First-principles data

With LAK, we obtain for hexagonal PdLi (P-6m2, hexagonal) (crystal structure from r2SCAN) a product ρλ of resistivity and mean free path (constant mean free path, along a) of 9.38 ×10⁻¹⁶ Ω m², a product ρλ of resistivity and mean free path (constant mean free path, along c) of 31.0 ×10⁻¹⁶ Ω m² and a product ρλ of resistivity and mean free path (constant mean free path, from the conductivity's mean over directions) of 12.2 ×10⁻¹⁶ Ω m².
With a collision-limit estimate on ωB97M(2)//PBE0-D3(BJ), we obtain for the gas-phase reaction IrCp(CO)(PF3) → IrCp(CO) + PF3 (remark: not checked against measurements; a ground state's spin is unsure) a log10 of an upper bound on the high-pressure rate constant in s⁻¹ (200 °C) of -14.0, a log10 of an upper bound on the high-pressure rate constant in s⁻¹ (300 °C) of -8.1 and a log10 of an upper bound on the high-pressure rate constant in s⁻¹ (400 °C) of -4.0.
Calculations on layered hexagonal (held flat) AlN with Mg on 25% of the cation sites and Ta on 12.5% of the cation sites (stress-free, one quasi-random Al30Mg12Ta6N48 cell) with HSE06 on r2SCAN+rVV10 geometries (remark: not checked against measurements) yield an energy relative to the wurtzite phase of 53.3 meV per formula unit.
Calculations on a complex of magnesium substituting for gallium and hydrogen at an interstitial site in β-Ga2O3 (C2/m, monoclinic) (charge +1, spin 1/2, on the Ga site with 6 O at a mean 2.00 Å, about C1 symmetry, nucleus: O with 3 Ga at 1.85 to 1.93 Å, 2.77 Å from the atom with the most spin) with HSE yield a net p spin on the atom (in its PAW sphere) of 0.026 electrons.